- orthorhombic Cs2CdTe2 (Ibam, No. 72): HSE06 hybrid DFT calculated bandgap 2.7 eV
- α-Zn3BPO7: HSE06 hybrid DFT calculated bandgap 5.3 eV
- orthorhombic CuGe2As3 (Imm2, No. 44), (010) facet, t_film = 11.8 Å: r2SCAN meta-GGA work function φ 4.7 eV
- Sb2OSTe (C2/m): r2SCAN+D3(BJ) volume 25 Å³/atom